Simulation summary

RPBE on r2SCAN geometries predicts that Au on W's site at the top of the slip by 1/2[11-1] on (112) in W in No. 229 (remark: not checked against measurements; the reference site may not be converged) has a segregation energy at the site closest to the fault plane (negative = bound) of -1.364 eV.

RPBE on r2SCAN geometries gives Sn on Si's site at the stacking fault on (001) in TiSi2 in No. 70 (shift vector 1/4[110], axes chosen so that b is shortest, a intermediate and c longest) (remark: not checked against measurements) a segregation energy at the site closest to the fault plane (negative = bound) of -0.104 eV.